With PW91, we obtain for the (0001) surface of hexagonal Li3Sb (P63/mmc) (4.2 Å film) (remark: doubtful: it includes the strain energy of another functional's geometry) a surface energy of 0.38 J m-2.
Calculations on the pyrite IrO2 (110) surface (film thickness 5.2 Å) with PBEsol (remark: doubtful: the cells may differ in a second way, such as a distortion that only some of them made, so their differences needn't come from the stated change) yield a mean NN distance of 1.918 Å, a slab thickness d between the centres of the outermost atoms of 4.703 Å and a separation of the closest pair of atoms of 1.844 Å.
With LDA, we obtain for the (001) surface of B20 CoGe (P213) (7.0 Å film) a workfunction of 4.52 eV.
With PBEsol, we obtain for IrCuAl2 (Cmme, no. 67) (+1.2% biaxial strain in the (010) plane, indexed on the ordered cell) an electronic density of states near the Fermi level (within about 0.4 eV) of 0.084 states/eV per atom.